Calculated properties

compound & symmetry & system & functional & remark & result \\
\hline
diamond(100)-(2×1), with one H on each dimer atom, after replacing 4.0 H per nm² by Br & - & reaction H(surface) + HBr(g) → Br(surface) + H2(g), 1.01 nm² cell & rev-vdW-DF2//r²SCAN+rVV10 & r2SCAN+rVV10 missed its lab check on metals & ΔE_r averaged over coverage from 0 to this value 0.51 eV; average reaction energy from 1.0 per nm² to this coverage 0.52 eV \\
F⁻-induced rupture of the Si–Si bond in the model silicon cluster Si(SiH3)3-SiH3 in water with NH4⁺ present & - & 3 further explicit waters, etchant at 1 mol/L, its parts already together, direct path with no adduct & ωB97M-V/SMD//B3LYP-D4 & this method missed its lab check & G(reactant complex) − G(separated reactants) at 25 °C 31.4 kJ/mol; Gibbs free energy change from the separated reactants to the bond-cleaved intermediate bearing a new group on the central atom at 25 °C 114.7 kJ/mol; free energy of the hydrogen-transfer transition state TS2 with respect to the isolated reactants at 25 °C 131.2 kJ/mol; ΔG_PC relative to isolated reactants (T = 25 °C) 4.8 kJ/mol \\
cobalt disilicide (CoSi2) & Fm-3m & fluorite-type structure, in tension along [211], other stresses relaxed & DFT (r2SCAN) & past the first instability in r2SCAN & separation of the neighboring silicon atoms pulled apart most under tensile loading to 17.5% strain 3.310 Å; separation of the neighboring silicon atoms pulled apart most under tensile loading to 20% strain 3.376 Å; separation of the neighboring silicon atoms pulled apart most under tensile loading to 22.5% strain 3.441 Å; separation of the neighboring silicon atoms pulled apart most under tensile loading to 25% strain 3.489 Å; separation of the neighboring silicon atoms pulled apart most under tensile loading to 26.2% strain 3.511 Å; separation of the neighboring silicon atoms pulled apart most under tensile loading to 27.5% strain 3.542 Å \\
cubic aluminum phosphide & - & Te_P center, with the pure elements as reservoirs & r²SCAN with HSE06 band edges & not checked against measurements & formation energy (E_F = E_g/2) 0.60 eV; lowest-formation-energy charge state at midgap 1 e \\
MFM capacitor at V = 0 (film: Pca21 Hf0.5Zr0.5O2 (001), both electrodes: RuO2 (100) with O termination) & - & 8 cation planes thick, ordered alloy, rutile RuO2 strained to fit the film, abrupt single-domain model, polarization counted from cubic fluorite, with 1/2 O added and 1/2 H added for each outermost cation at its top interface, at the top electrode & spin-polarized r²SCAN+rVV10 on geometries relaxed without spin & the same calculation in r2SCAN+rVV10 missed its lab check; sensitive to spin; includes any change in the interface's bonding & n-type SBH difference between polarization states (away from minus toward the electrode) -0.04 eV \\
AlN(10-10), with one OH on each top Al and one H on each top N & - & loss peak (mostly the N-H stretch of weakly hydrogen-bonded NH bonded to three Al) in the infrared difference spectrum (after less before, reacting groups only, field normal to the surface, 20 cm-1 line width) of the step O-H* + HfCl4 → O-HfCl3* + HCl, 0.9 nm² cell & r²SCAN+rVV10 & not checked against measurements; the product may have lower forms & IR int. loss (normalized per cell, height-matched single line) 16 km/mol \\
amorphous In-Ga-Zn oxide (In:Ga:Zn = 5:1:3) & - & O atom (bonded to 1 In and 2 Ga; 3.03 Å from the defect) at interstitial H (charge -1; as a hydroxyl; nearest metals In at 2.5 Å, In at 2.6 Å, In at 2.6 Å, Ga at 2.7 Å and Zn at 3.0 Å) & DFT (r2SCAN) & such values missed their lab check; a learned potential made the glass; it may ionize in a larger cell; metals trap two of the electrons, and in HSE06 such forms are almost never as stable as charge +1 & ¹⁷O quadrupole coupling C_Q (eQV_zz/h) 5.02 MHz; asymmetry η_Q of the quadrupole coupling tensor 0.28 \\
HZO (HfZrO4) & Pc & Sc_Hf center, polar orthorhombic phase, Hf and Zr in alternate (001) planes, charge +1, spin 1, about C1 symmetry, nucleus: O with 1 Sc at 2.15 Å, 1 Hf at 2.25 Å and 1 Zr at 2.27 Å, with the most spin, mean of 2 alike & hybrid DFT (HSE06) & a lower, rearranged state exists & isotropic hyperfine interaction with the oxygen-17 nucleus -23.4 MHz; A_dip(¹⁷O) (A∥ = A_iso + 2A_dip) -60.6 MHz; eQV_zz/h at the ¹⁷O nucleus -13.8 MHz; asymmetry of the EFG tensor 0.04; atomic spin population (Voronoi partitioning) 0.815 electrons; s-projected spin magnetization within the atom's PAW sphere 0.012 electrons \\
the reactant complex of the gas-phase protolysis TiCpCl3 + HCOOH → Ti(HCOO)Cl3 + CpH & - & singlet & PW6B95-D3(BJ)//ωB97X-D3(BJ) & not checked against measurements & 298 K enthalpy referenced to the isolated reactants -30.0 kJ/mol \\
hydrogenated amorphous carbon (a-C:H) with 36% H (modelled as C96H54) & - & reaction C=C + HBr → C(Br)-CH of one molecule with one C=C bond, at one 1.32 Å bond picked as typical, with the attacked C bonded to 3 C, and the double bond's other C to 3 C at angles of 116° and 126° to the bond, before the molecule comes & r²SCAN+rVV10 & the glass is a bond-switching model & Bader charge on the attacked C atom 0.12 e; net Bader charge of the other C atom of the double bond -0.22 e \\
zinc blende indium phosphide & F-43m & Pt_i center, neutral & DFT (PBEsol) & from a small supercell, whose images affect the defect strongly; rough, as an atom is too loosely held to be harmonic & on-site spring constant k_min of platinum in the most compliant direction 2.5 eV/Å²; on-site force constant of Pt along the intermediate principal axis 4.8 eV/Å²; largest eigenvalue of the on-site force-constant matrix of Pt 4.8 eV/Å² \\
(100) face of Si0.5Ge0.5, 2×1 reconstructed and covered with one hydrogen per dimer atom, after gaining 4.9 HF units per square nanometer & - & recoil ejection of GeH2SiF3 from the surface, kick along the outward normal to the group GeH2SiF3 as a whole, which has 1 Ge-Si bond to the surface and whose Ge lies 1.66 Å below the highest atom, 1.22 nm² cell at 0 K & r²SCAN+rVV10 on r²SCAN geometries & not checked against measurements & frozen-geometry removal energy E_rem of neutral GeH2SiF3 3.10 eV \\